formula, symmetry, case, method, remark, energy of formation [eV]
211 MAX phase vanadium aluminium carbide, -, "neutral C(Al) defect, 32-atom cell, from the pure elements", LDA, doubtful: it includes the strain energy of another functional's geometry, 4.66
orthorhombic perovskite barium lead oxide, -, "neutral V(O) defect (4-fold site), 30-atom cell, from the pure elements", MACE-MPA-0 (machine-learned potential), -, 1.38
NbMo2SnS8, P-6m2, "neutral Mo vacancy, 36-atom cell, from the pure elements", PET-MAD-S 1.6 (machine-learned potential), doubtful: it includes the strain energy of another functional's geometry, 6.22
SnGe4C, P3m1, "neutral V(C) defect, 24-atom cell, from the pure elements", PET-OMat-S (machine-learned potential), -, -2.37
L12 Ag3In, -, "neutral V(In) defect, 32-atom cell, In-rich", LAK, doubtful: it includes the strain energy of another functional's geometry, -0.75
LiIrGa2, I4/mmm, "neutral Ir(Li) defect, under +1.5% of biaxial strain in the (001) plane, 32-atom cell, from the pure elements", SCAN, doubtful: it includes the strain energy of another functional's geometry, 0.94
zinc-blende AlP, F-43m, "neutral Al vacancy, 32-atom cell, Al-rich", PET-OMat-S+D3(BJ) (machine-learned potential), -, 5.41
fluorite-type CoSi2, Fm-3m, "neutral Co-on-Si antisite, 24-atom cell, Co-rich", PET-OMat-S (machine-learned potential), -, 0.18
thallium arsenic selenide (Tl3AsSe3), R3m, "neutral As(i) defect, 28-atom cell, from the pure elements", PBE, -, 1.18
HfGe2N4, R3m, "neutral V(Hf) defect (4-fold site), 28-atom cell, from the pure elements", WC, doubtful: it includes the strain energy of another functional's geometry, 11.83
stannite Cu2HgGeS4, -, "neutral Ge(Hg) defect, under +1.5% of biaxial strain in the (001) plane, 32-atom cell, from the pure elements", MACE-MPA-0+D3(BJ) (machine-learned potential), -, 0.44
PbSnTe2, R-3m, "neutral Sn-on-Pb antisite, 28-atom cell, from the pure elements", LDA, doubtful, 0.27
zinc-blende indium monoarsenide, -, "neutral In(i) defect, 32-atom cell, In-rich", PET-OMat-S (machine-learned potential), -, 1.94
WMoTe4, P-6m2, "neutral Te(Mo) defect, 24-atom cell, from the pure elements", rev-vdW-DF2, -, 3.21
Sb2SSeI2, P2_1/m, "neutral Se(S) defect, 24-atom cell, from the pure elements", PET-MAD-S 1.6+D3(BJ) (machine-learned potential), -, 0.19
BiSbAs2O10, P-1, "neutral Sb(As) defect, 28-atom cell, from the pure elements", PBE, -, 0.42